Simulation summary

At the r²SCAN level, an O atom (bonded to 4 In; 4.00 Å from the defect) at an O vacancy (charge 0; the missing O was bonded to 3 In; nearest metals In at 1.9 Å, In at 2.5 Å, In at 2.5 Å, In at 3.1 Å and In at 3.3 Å) in amorphous In-Zn oxide (In:Zn = 5:1) (remark: such values missed their lab check; a learned potential made the glass; it may ionize in a larger cell) shows a quadrupole coupling C_Q of ¹⁷O of 2.67 MHz and a field-gradient asymmetry η of 0.69.

According to HSE06 ΔSCF on r²SCAN geometries, an O atom (of a hydroxyl; neighbours Zn at 2.02 Å (which has 4 O), In at 2.29 Å (6 O), Zn at 2.32 Å (5 O); H at 0.970 Å; 0.97 Å from the defect) at interstitial H (charge +1; as a hydroxyl; nearest metals Zn at 2.3 Å, Zn at 2.6 Å, Zn at 2.7 Å, In at 2.8 Å and In at 2.8 Å) in a-InGaZnO (In:Ga:Zn = 4:2:3) (remark: a learned potential made the glass; without the cell's charged background, about 0.2 eV higher per unit of positive charge) has a core-level O 1s binding-energy shift (relative to its element's mean in the defect-free film) of 1.76 eV.

According to GGA-PBEsol, randomly placed Al vacancies in tetragonal Al$_3$Zr in I4/mmm (D023 phase, concentration of 4% on the Al sublattice, or 2.9 per 100 total lattice sites) has a density of states at the Fermi level of 0.31 states/(eV atom).

According to r²SCAN, polar orthorhombic (space group No. 29) Hf$_{0.5}$Zr$_{0.5}$O$_2$ co-substituted with Y (12.5% of cation sites) and Ge (6.25% of cation sites) plus compensating O-site vacancies (3.12% of O sites) (0 GPa, Hf$_{13}$Zr$_{13}$Y$_4$Ge$_2$O$_{62}$ quasirandom supercell, single configuration, single domain, 1-axis on the long axis, 3-axis on the polarization vector as defined from cubic fluorite) (remark: not checked against measurements; functionals disagree widely) has a piezoelectric constant d33 of -2.0 pm/V and a piezoelectric constant d33,f of a clamped film (along c) of -3.02 pm/V.

At the HSE level, Al on Ga's site next to interstitial O in beta-Ga2O3 in C2/m (charge -1, spin 1/2, on the Ga site with 6 O at a mean 2.00 Å, about C1 symmetry, nucleus: O with 3 Ga at 1.87 to 1.93 Å and 1 O at 2.13 Å, 2.13 Å from the atom with the most spin) (remark: this charge is never the stable one) shows a principal ¹⁷O hyperfine value (smallest in size) of -20.4 MHz, a principal ¹⁷O hyperfine value (middle in size) of -20.8 MHz, a principal ¹⁷O hyperfine value (largest in size) of -109 MHz and a core-polarization part of the isotropic ¹⁷O hyperfine coupling of 24.7 MHz.

At the ωB97M-V//ωB97X-D3(BJ) level, the gas-phase oxidative addition IrCp + H2 → IrH2Cp (remark: this method missed its lab check on activation energies; a lower saddle may exist; strong spin-orbit coupling is left out) shows an activation enthalpy at 298 K (from separated reactants, triplet path) of -1.5 kJ/mol.

At the harmonic transition-state theory on r²SCAN+rVV10//rev-vdW-DF2 level, Cl loss from MoCl$_2$* to give MoCl* and Cl* on the Si-terminated (10-11) facet of hexagonal-phase MoSi$_2$ (remark: the same calculation in rev-vdW-DF2 missed its lab check on barriers; the barrier may be too low, as DFT didn't follow the whole path; the barrier may be far too high, as the path may not begin at the reactant's lowest pose; the path may not begin at the reactant's pose) shows a log10 of the backward rate constant in s⁻¹ (300 °C, per site at unit coverages) of 4.6.

According to ωB97M-V//r²SCAN+rVV10, the reaction Zr* + F* + H2(g) → ZrH* + HF(g) at a top Zr atom (originally bonded to 6 F) on ZrF$_4$(100) in the β phase (surface area of 1.54 nm² per cell) (remark: not checked against measurements) has a reaction energy of the ligand's uptake of 2.30 eV.

At the ωB97M-V/SMD//B3LYP-D4 with no outer waters level, [MoO$_4$]²⁻(aq) + C$_6$H$_6$O(aq) ⇌ [MoO$_3$(C$_6$H$_5$O)(OH)]²⁻(aq) (ligand, in any protonation state: phenolate) (remark: not checked against measurements, and ωB97M-V/SMD's mean absolute error on binding constants is 8.1 log units) shows a log10 of the equilibrium constant at 25 °C of -10.2 and a standard Gibbs energy of reaction at 25 °C of 58.4 kJ/mol.

At the r²SCAN level, an O interstitial defect (O$_{i}$) in cubic AlNi in Pm-3m (other low-energy O site, coordination shell 3 Al + 2 Ni, distance to nearest ideal Ni position 1.47 Å) shows a Bader charge of O of -1.63 e and a Bader volume of O of 9.9 Å³.

According to ωB97X-D3(BJ), gaseous BClI2⁻ (doublet, anion of: chlorodiiodoborane) has a harmonic wavenumber (mode 1 of 6 in ascending order) of 100 cm-1, a harmonic wavenumber (mode 2 of 6 in ascending order) of 147 cm-1, a harmonic wavenumber (mode 3 of 6 in ascending order) of 212 cm-1, a harmonic wavenumber (mode 4 of 6 in ascending order) of 373 cm-1, a harmonic wavenumber (mode 5 of 6 in ascending order) of 568 cm-1 and a harmonic wavenumber (mode 6 of 6 in ascending order) of 719 cm-1.

According to LAK, LaRhIn5 in P4/mmm (r2SCAN structure) has a mean Fermi velocity of 8.80 ×10⁵ m/s.

According to RPBE + defect scattering theory, a Si vacancy (V$_{Si}$) in orthorhombic HfSi$_2$ in Cmcm (Si (4c), 1NN: Si, 2.58 Å) (remark: not checked against measurements) has a residual resistivity in the dilute limit (averaged over directions) of 40.3 μΩ cm per at.%.

According to r²SCAN, an O atom (bonded to 1 Ga and 3 Zn; 2.64 Å from the defect) at an O vacancy holding one H (charge +1; as H on metal; the missing O was bonded to 2 Ga and 2 Zn; nearest metals Ga at 1.9 Å, Zn at 2.1 Å, Zn at 2.5 Å, Ga at 3.0 Å and Zn at 3.1 Å) in a-InGaZnO (In:Ga:Zn = 1:3:6) (remark: not checked against measurements; a learned potential made the glass; without the cell's charged background, about 0.2 eV higher per unit of positive charge; with the core hole its sign may differ) has an initial-state O 1s binding-energy shift (relative to its element's mean in the defect-free film) of -0.06 eV and an initial-state O 1s binding-energy shift (relative to the same atom without the defect) of -0.05 eV.

According to PBEsol on r²SCAN geometries, dissolved Ge in RuAl in Pm-3m (rich limits set by the pure elements or spontaneous vacancies, ignoring other compounds) (remark: the same calculation in r2SCAN missed its lab check; this route is in doubt) has an equilibrium activation energy of diffusion by Ru vacancies, from its most stable site (Ru-rich) of 5.35 eV, an equilibrium activation energy of diffusion by Al vacancies, from its most stable site (Ru-rich) of 5.65 eV, an equilibrium activation energy of diffusion by Ru vacancies, from its most stable site (Al-rich) of 2.30 eV and an equilibrium activation energy of diffusion by Al vacancies, from its most stable site (Al-rich) of 7.61 eV.

According to HSE, a single F-for-O substitution in an amorphous oxide with cation composition In:Ga:Zn = 1:4:1 (O site, originally CN = 3 with r(O–Ga) = 1.83, 1.87 Å and r(O–In) = 2.25 Å) (remark: a learned potential made the glass; not checked against measurements; one site in one model) has a transition level below conduction band (+1/-1) of -0.62 eV.